DFT results

With r2SCAN, we obtain for Sm2CN3Cl [Cmmm] (remark: 4f levels left out) a calculated direct band gap of 2.76 eV.

With r2SCAN, we obtain for the Sc-Co-Ni compound Sc3CoNi2 [Cmmm] a partial DOS of Sc 3d states at E_F per eV and Sc atom of 0.43, a partial DOS of Co 3d states at E_F per eV and Co atom of 0.15 and a partial DOS of Ni 3d states at E_F per eV and Ni atom of 0.33.